First-principles data

Within r²SCAN, SrSm4S5F5 [#139] is found to have an area-averaged γ of the equilibrium crystal shape (ECS) of 0.79 J/m², a percentage of total facet area from the dominant form in the equilibrium morphology of 50 %, a particle flatness (Wulff model) of 1.31, a particle elongation (Gibbs–Wulff construction) of 1, a particle sphericity from the Wulff construction of 0.90 and a formation energy of a 5-nanometer particle of -3.162 eV/atom. Within r²SCAN, SrZnOS [#186] is found to have an area-averaged γ of the equilibrium crystal shape (ECS) of 0.71 J/m², a particle flatness (Wulff model) of 1 and a formation energy of a 5-nanometer particle of -1.929 eV/atom. rock salt BaO was studied in r²SCAN, where its area-averaged γ of the equilibrium crystal shape (ECS) equals 0.39 J/m², its percentage of total facet area from the dominant form in the equilibrium morphology equals 100 %, its particle flatness (Wulff model) equals 1, its particle elongation (Gibbs–Wulff construction) equals 1, its particle sphericity from the Wulff construction equals 0.81 and its formation energy of a 5-nanometer particle equals -2.681 eV/atom. NaTa(BO3)2 [#148] was studied in r²SCAN, where its area-averaged γ of the equilibrium crystal shape (ECS) equals 0.74 J/m², its percentage of total facet area from the dominant form in the equilibrium morphology equals 45 % and its particle elongation (Gibbs–Wulff construction) equals 1. Within r²SCAN, TbIn(PO4)2 [#119] is found to have an area-averaged γ of the equilibrium crystal shape (ECS) of 0.85 J/m², a percentage of total facet area from the dominant form in the equilibrium morphology of 69 %, a particle flatness (Wulff model) of 1, a particle elongation (Gibbs–Wulff construction) of 1.91, a particle sphericity from the Wulff construction of 0.83 and a formation energy of a 5-nanometer particle of -2.664 eV/atom. Within r²SCAN, DyAsO4 [#141] is found to have an area-averaged γ of the equilibrium crystal shape (ECS) of 0.89 J/m², a percentage of total facet area from the dominant form in the equilibrium morphology of 63 %, a particle flatness (Wulff model) of 1, a particle elongation (Gibbs–Wulff construction) of 1.72, a particle sphericity from the Wulff construction of 0.84 and a formation energy of a 5-nanometer particle of -2.541 eV/atom. ordered Ba0.5Sr0.5O [#129] was studied in r²SCAN, where its area-averaged γ of the equilibrium crystal shape (ECS) equals 0.37 J/m², its percentage of total facet area from the dominant form in the equilibrium morphology equals 55 %, its particle flatness (Wulff model) equals 1.52, its particle elongation (Gibbs–Wulff construction) equals 1, its particle sphericity from the Wulff construction equals 0.79 and its formation energy of a 5-nanometer particle equals -2.772 eV/atom. Within r²SCAN, R-Nb2O5 is found to have an area-averaged γ of the equilibrium crystal shape (ECS) of 0.68 J/m², a percentage of total facet area from the dominant form in the equilibrium morphology of 35 %, a particle flatness (Wulff model) of 1.29, a particle elongation (Gibbs–Wulff construction) of 1.29, a particle sphericity from the Wulff construction of 0.87 and a formation energy of a 5-nanometer particle of -2.798 eV/atom. KHf2N3 [P-3m1] was studied in r²SCAN, where its area-averaged γ of the equilibrium crystal shape (ECS) equals 1.07 J/m², its percentage of total facet area from the dominant form in the equilibrium morphology equals 62 %, its particle flatness (Wulff model) equals 1.55, its particle elongation (Gibbs–Wulff construction) equals 1, its particle sphericity from the Wulff construction equals 0.83 and its formation energy of a 5-nanometer particle equals -1.476 eV/atom.